First-principles data

With PET-OMat-S+D3(BJ) (machine-learned potential), we obtain for Sn3Ti2S4Se6 (Cm, monoclinic) an average volume per atom of 23 Å3/atom.
With B3LYP, we obtain for Cl substituting for Se (next to 3 Ti) in TiSn2S2Se4 (P-3m1) (1 in 16) a calculated maximum gap around the Fermi energy of 0.606 eV and a calculated occupied-unoccupied gap of 0.000 eV.
With GGA-PBEsol, we obtain for a (001)-oriented ULiN2 surface (I41/amd, tetragonal) (13.8 Å thick layer) a nearest-neighbor distance averaged over all atoms of 2.180 Å, a distance between the top and bottom atomic planes of the slab of 10.89 Å and a shortest interatomic contact of 2.162 Å.
Calculations on Ce substituting for Ba in Ba2LaTaO6 (R-3) (25% Ce) with HISS (remark: doubtful) yield a calculated maximum gap around the Fermi energy of 3.297 eV.
With HSE06 hybrid DFT, we obtain for a (010)-oriented Ga2Co4Ca3 surface (C2/m, monoclinic) (8.2 Å thick layer) a calculated bandgap of 0.0 eV.
Calculations on Li2RbF3 (I4/mmm, tetragonal) with HSE06 hybrid DFT yield a calculated bandgap of 9.3 eV.
As measured, undoped MoO3 (Pnma) has an optical gap of 3.05 eV. Calculations on a neutral missing oxygen atom (v_{O}) (next to 1 Mo) in molybdic anhydride (MoO3) (Pnna, orthorhombic) (periodic cell with 32 atoms) with HSE06 hybrid DFT yield a calculated maximum gap around the Fermi energy of 2.306 eV and a calculated occupied-unoccupied gap of 0.000 eV.
With PET-OMAD-S (machine-learned potential), we obtain for Zn6Ir3Mg2 (C2/m, monoclinic) (remark: without LO-TO splitting) a highest phonon wavenumber at q = 0 (without LO–TO splitting) of 317 cm⁻¹.
With vdW-DF-cx, we obtain for a (001) film of CuNi (approximately 8 Å in thickness, {10-11}-oriented in the parent hexagonal frame, silver in place of the outermost copper) a work function Φ of 4.1 eV.
With r2SCAN meta-GGA, we obtain for a neutral Ni vacancy (site 2 of 2) in MgNi2AsO6 (R3) (40-atom cell, from the pure elements) (remark: doubtful) a defect formation energy of 3.6 eV.
With r2SCAN meta-GGA, we obtain for the (10-10) surface of D019 Ti3Sn (P63/mmc) (15.2 Å film) a density of states within about 0.2 eV of the Fermi energy of 1.215 states/eV per atom.
With PBEsol+D3, we obtain for a neutral In vacancy (site 2 of 3) in In3Ga2Al2Sb7 (Cm) (42-atom cell) (remark: doubtful: the moment doesn't fit the electron count, so bands are partly filled on this k-mesh) a net μ_spin per cell of 0.714 μB and a maximum spin magnetic moment on a single atom of 0.203 μB.
With GGA-PBEsol, we obtain for W3TiO8 (P2, monoclinic) an average volume per atom of 11 Å3/atom.
Calculations on the (11-20) surface of HfTi2SiC4 (P3m1) (5.0 Å film) with GGA-PBEsol yield a surface formation energy of 2.0 J/m².
Calculations on a (11-20)-oriented Fe5Ge surface (P-3m1, trigonal) (4.0 Å thick layer) with r2SCAN meta-GGA yield a surface formation energy of 2.0 J/m².
Calculations on SnCd9Se8 (R3m, rhombohedral) (large pair separation) with PBE0-1/3 yield a net μ_spin per cell of 4 μB and a maximum spin magnetic moment on a single atom of 0.477 μB.
With MACE-MPA-0 (machine-learned potential), we obtain for a (110)-oriented GaCoMnNb surface (F-43m, cubic) (8.3 Å thick layer) a surface formation energy of 1.7 J/m².
Calculations on InSeO3F (P21/m, monoclinic) with HSE06 hybrid DFT yield a cell parameter a of 4.250 Å, a b of 6.766 Å and a unit-cell edge length c of 6.326 Å.
Calculations on a neutral Nb-on-Al antisite in Nb2Cr3Al (R-3m) (24-atom cell, from the pure elements) with r2SCAN meta-GGA yield a defect formation energy of 1.7 eV.
Calculations on a neutral missing nitrogen atom (v_{N}) (next to 1 Al and 3 Ga) in ordered Ga2.5Al0.5N2P (P3, trigonal) (36-atom cell, chemical potentials of the pure elements) with GGA-PBEsol (remark: doubtful) yield a defect formation energy of 3.0 eV.
With r2SCAN meta-GGA, we obtain for a (10-11)-oriented Bi2Zn2Ca surface (P-3m1, trigonal) (7.0 Å thick layer) a conduction band minimum below the vacuum level of 3.9 eV.
With r2SCAN meta-GGA, we obtain for substitutional manganese on the cobalt site (Mn_{Co}) (site 2 of 4) in Co4Si5 (P21/m, monoclinic) (1 in every 16 substituted) a density of states within about 0.4 eV of the Fermi energy of 0.357 states/eV per atom, a near-EF spin polarization of -8.95 %, a net μ_spin per cell of 1.26 μB and a maximum spin magnetic moment on a single atom of 1.565 μB.
With PET-OMat-S (machine-learned potential), we obtain for ZrTaNi4Si4 (Cmmm) an aggregate shear-wave velocity VS of 2.985 km/s and a Debye temperature from elastic constants of 420.7 K.
Calculations on RhLiS2 (P-3m1, trigonal) with TASK yield a me* of 0.63 m_e.